First-principles data

We ran r²SCAN on a neutral Mn antisite on the P site in CaMnRhP2 (space group No. 119) (25-atom supercell, elemental reference states) and found that its E_f is 0.91 eV.